Simulation summary

When Ba3SrTaNbS9 [P3m1] is calculated with r²SCAN+rVV10, the calculated Eg is 0.71 eV.